DFT results

tetragonal ScCu2Zn in P4/mmm (P4/mmm site ordering, fraction of unlike pairs = 67%) was studied in OFR2, where its average DOS within approximately ±0.4 eV of the Fermi level equals 0.666 states/eV per atom.